Crystal  Symmetry  Theory  Result
Al2 Au5 Bi1  Immm, No. 71  r2SCAN meta-GGA  unscreened plasma energy of free electrons 6.34 eV; least unscreened plasma energy over polarisations 4.62 eV; lowest plasmon 11.23 eV; plasmonic quality −ε1/ε2 at 633 nm 0.68; sunlight absorbed by an opaque piece 27 %; daylight through a 10 nm film 20 %
Br3 Lu2 N1  C2/m, No. 12  r2SCAN+rVV10 shifted to the HSE06 gap  refractive index at long wavelengths 2.09; electronic permittivity 4.36; refractive index at 589 nm 2.15; birefringence at long wavelengths 0.065; birefringence at 589 nm 0.075; Abbe number 25
K1 P1 Se4 Sr1  P2₁/m, No. 11  r2SCAN+rVV10  electrons per atom (filled shells, K 3p) 6.0; band centre from the valence band top (filled shells, K 3p) -13.39 eV; electrons per atom (filled shells, P 3p) 3.0; electrons per atom (filled shells, Se 4p) 4.8; band centre from the valence band top (filled shells, Se 4p) -1.84 eV
Ca1 Ge2 Nb1 O7  C2, No. 5  r2SCAN shifted to the HSE06 gap  refractive index at long wavelengths 1.91; electronic permittivity 3.65; refractive index at 589 nm 2.18; birefringence at long wavelengths 0.040; birefringence at 589 nm 0.302; onset of direct absorption at 1 per μm 2.21 eV
Co1 F2 N2  P3̄m1, No. 164  r2SCAN+rVV10  formation energy -1.31 eV per atom
Ca1 N1 Ni1 P1  P4/nmm, No. 129  r2SCAN meta-GGA  elastic constant (C11) 213 GPa; elastic constant (C12) 78.0 GPa; elastic constant (C13) 82.2 GPa; elastic constant (C33) 281 GPa; elastic constant (C44) 80.1 GPa; elastic constant (C66) 54.5 GPa
Fe1 P6 Pd1  C2/m, No. 12  r2SCAN meta-GGA  elastic constant (C44) 106 GPa; elastic constant (C55) 111 GPa; elastic constant (C66) 105 GPa; elastic constant (C15) 8.7 GPa; elastic constant (C25) -0.5 GPa; elastic constant (C35) -8.6 GPa
Li4 Sb2 Sr1  R3̄m, No. 166  r2SCAN meta-GGA  mean electron effective mass 0.40 electron masses
Cu4 Ge1 P10  R3m, No. 160  r2SCAN meta-GGA  r2SCAN gap without the coupling 0.24 eV
Br1 Cl1 Cs1 H1  Ima2, No. 46  r2SCAN+rVV10  elastic constant (C44) 8.9 GPa; elastic constant (C55) 3.6 GPa; elastic constant (C66) 4.6 GPa
Co1 La2 Te1 Zn1  P4/mmm, No. 123  r2SCAN+rVV10  volume 25.0 Å³ per atom
As4 Au3 La2 Pd1  P4̄m2, No. 115  r2SCAN meta-GGA  electrons per atom (filled shells, Au 5d) 9.4; band centre from the Fermi level (filled shells, Au 5d) -5.47 eV; electrons per atom (filled shells, As 4s) 1.7; band centre from the Fermi level (filled shells, As 4s) -11.45 eV; electrons per atom (filled shells, As 4p) 3.7; band centre from the Fermi level (filled shells, As 4p) -4.00 eV
Ba2 In1 O6 Sc1  Fm3̄m, No. 225  r2SCAN meta-GGA  shear modulus 48.9 GPa; Young's modulus 129 GPa; Poisson ratio 0.32; density 5.92 g/cm³; hydrostatic bulk modulus 120 GPa; universal anisotropy index 0.71
MgIn2CrF6  I4/mmm  r2SCAN+U  quadrupole coupling size (In) 11.2 MHz; highest NQR line (In) 1.87 MHz; field gradient Vzz (Cr) 9.88 ×10²¹ V/m²; field gradient's asymmetry (Cr) 0.00; quadrupole coupling size (Cr) 35.8 MHz; highest NQR line (Cr) 17.9 MHz
Ca1 In5 Pt1  P4/mmm, No. 123  r2SCAN meta-GGA  calculated band gap with spin-orbit coupling 0.00 eV
C6H7NO3  P21/m  r2SCAN+rVV10  nearest neighbours (C–H) 1.08 Å; nearest neighbours (C–O) 1.22 Å; nearest neighbours (C–N) 1.32 Å